Simulation summary

## orthorhombic HfCoSi₂(0 0 1) surface in Cmcm, 7.8 Å thick film
HSE06 results
calculated energy gap: 0.00 eV

## hexagonal SrAuAs in P6̄m2
HSE06 results
N(E) within ~0.4 eV of E_F: 0.145 states/eV per atom

## Zr₈Sn, (110) surface slab, parent-cubic {100} orientation, with a thickness of about 14 Å
r2SCAN results
work function: 4.02 eV

## hexagonal Y₃Rh₂PdIn₃(101̄0) surface in P6̄2m, 19.4 Å thick film
r2SCAN results
N(E) within ~0.2 eV of E_F: 0.669 states/eV per atom

## monoclinic Zr₅C₃N₂ in C2/m, point defect Nb(Zr) (site 3 of 3), 1 out of 15
PBEsol results
N(E) within ~0.4 eV of E_F: 0.255 states/eV per atom

## Ba4Sr4CuAg3Sb4 in P-43m
PBEsol results
lowest photon energy hν with α ≥ 10 μm⁻¹: 0.491 eV
R at 589 nm: 41.83 %
optical constant n at 589 nm: 3.386
k at 589 nm: 2.012
optical constant n at 193 nm: 0.916
k at 193 nm: 1.611

## cubic CdTe in F4̄3m, point defect Sr(Cd), 1 out of 16
HSE06 results
calculated largest E_g near the Fermi energy: 1.751 eV
calculated energy gap between occupied and unoccupied states: 1.751 eV
experimental value: undoped CdTe (F-43m): band gap 1.44 eV (298 K)

## Co3NiSiGe in Pmn21, neutral Ni-on-Co antisite (next to 5 Co, 3 Ge, 3 Ni and 2 Si), 24-atom cell
PBEsol results
N(E) within ~0.4 eV of E_F: 0.849 states/eV per atom
spin polarisation in the vicinity of the Fermi level: -23.36 %
total spin magnetic moment of the cell: 5.833 Bohr magnetons
largest single-site spin moment (m_max): 0.642 Bohr magnetons

## rhombohedral CsLaTe₂ in R3m
HSE06 results
calculated energy gap: 2.36 eV

## hexagonal TaW₃S₂Se₆ in P6̄m2, neutral point defect Sᵢ, 48 atoms per supercell
r2SCAN+D3(BJ) results
N(E) within ~0.4 eV of E_F: 0.176 states/eV per atom

## SrPdP in P-6m2
MS-PBEl results
remark: doubtful: it includes the strain energy of another functional's geometry
formation energy per atom: -0.98 eV per atom

## rhombohedral BaOsF₆ in R3̄m, point defect Ca(Ba), 1 out of 4
PBEsol results
substitution energy E_sub: 1.23 eV

## tetragonal RbCaCl₃(1 0 0) surface in P4/mbm, 7.4 Å thick film
PBEsol results
electron affinity χ: 1.87 eV

## monoclinic YSc₅P₆(0 1 0) surface in C2/m, 16.9 Å thick film
r2SCAN results
mean nearest-neighbour distance: 2.635 Å
film thickness t from the outermost nuclear positions: 15.51 Å
shortest interatomic distance: 2.551 Å

## Ba3VO5 in I4/mcm, neutral Ba vacancy (10-fold site), 36-atom cell
PBEsol results
N(E) within ~0.4 eV of E_F: 0.359 states/eV per atom
spin polarisation in the vicinity of the Fermi level: 58.48 %
total spin magnetic moment of the cell: 1.991 Bohr magnetons
largest single-site spin moment (m_max): 0.355 Bohr magnetons

## Hf₂IrPd, (001) surface slab, film thickness ~9 Å, plane indexed on the ordered lattice, Rh replacing the outermost Ir atoms
PBEsol results
mean nearest-neighbour distance: 2.664 Å
height difference Δz between the highest and lowest atoms: 6.630 Å
distance from a substituted site to the nearest host atom in the film: 2.625 Å

## Cs2PbF6 in P-3m1
r2SCAN results
cell length a: 6.429 Å
c lattice constant: 5.001 Å

## monoclinic BaPt₂Sb₂(1 1 0) surface in C2/m, 14.3 Å thick film
PBEsol results
work function: 3.87 eV

## rhombohedral Al₂B₃P₄As(112̄0) surface in R3m, 3.5 Å thick film
r2SCAN results
ionization energy: 5.52 eV

## orthorhombic ordered CdSe₀.₂₅Te₀.₇₅ in Amm2
r2SCAN results
hole effective mass (harmonic mean over directions): 0.218 m_e
Voigt–Reuss–Hill shear modulus: 14.29 GPa
E_VRH: 38.59 GPa
ν (Hill average): 0.350
speed of sound (longitudinal, polycrystalline): 3.319 km s⁻¹
shear sound speed (polycrystalline): 1.593 km s⁻¹

## Zr6VSb2 in P31m, Pb substituting for Sb, 1 in 6
r2SCAN results
N(E) within ~0.4 eV of E_F: 0.822 states/eV per atom

## Cd6STe5 in C222, Se substituting for Te (site 1 of 3), 1 in 20
r2SCAN results
cell length a: 6.429 Å
b-axis lattice constant: 19.25 Å
c lattice constant: 6.426 Å
mean dopant-site bond length (CN = 4): 2.688 Å
ΔV_atom/V_atom: -0.796 %

## rhombohedral Ta₂NbAg₆ in R3̄m
r2SCAN results
formation energy per atom: 0.32 eV per atom

## trigonal RhCo in P3̄m1
PBEsol results
formation energy per atom: 0.08 eV per atom

## hexagonal MgNiP in P6₃/mmc, point defect S(P), 1 out of 8
HSE06 results
remark: doubtful: it includes the strain energy of another functional's geometry
substitution energy E_sub: -0.63 eV

## CaYRh4Ge4 in P4/mmm
HSEsol results
N(E) within ~0.4 eV of E_F: 0.290 states/eV per atom

## monoclinic La₃Pd₂Sn₄ in C2/m
r2SCAN+SOC results
N(E) within ~0.2 eV of E_F: 0.502 states/eV per atom

## TaRuAu in I4mm, (100) surface, 13.2 Å film
r2SCAN+rVV10+SOC results
surface energy per unit area: 3.07 J/m^2

## Nb3VO8 in Pm
PBEsol results
total magnetic moment per atom: 0.16 μB per atom

## MgCdI4 in P2/m
LDA results
Voigt–Reuss–Hill shear modulus: 11.61 GPa
E_VRH: 29.73 GPa
ν (Hill average): 0.281

## orthorhombic Y₃RhPd₂InSn₂(1 1 0) surface in Amm2, 7.1 Å thick film
HSE06 results
N(E) within ~0.2 eV of E_F: 0.317 states/eV per atom

## WMo9 in P4/mmm, (101) surface, 9.2 Å film
r2SCAN results
surface energy per unit area: 3.46 J/m^2